First-principles data

HSE06 on r2SCAN geometries run on In-Ga-Zn oxide (amorphous, 2:3:1 metal atomic ratio), O atom (bonded to 4 Ga; 2.63 Å from the defect) at an O vacancy (charge 0; the missing O was bonded to 1 In, 2 Ga and 1 Zn; nearest metals In at 1.6 Å, Ga at 1.7 Å, Ga at 2.3 Å, Zn at 2.8 Å and Ga at 3.4 Å) (remark: such values missed their lab check; a learned potential made the glass; the sign means little, as η is near 1) finished: ¹⁷O NMR quadrupolar coupling parameter C_Q = -3.49 MHz